Simulation summary

Q: What does DFT-HSE06 give for a dangling bond on a Ga atom bonded to three N, with F added, near the interface of Si<sub>3</sub>N<sub>4</sub> on GaN(1-100) (0.6 Å into the GaN from interface 1) (remark: one site in one model; the site was built around H, so may be tight; a lower structure may be missing; the passivant also bonds to other atoms; not checked against measurements)?
A: The energy to release F into an interstitial site 5.6 Å into GaN, Fermi level mid-gap in GaN is 3.16 eV and the binding energy (positive if bound) relative to interstitial F 5.6 Å into the GaN, Fermi level at the CBM of GaN is 3.01 eV.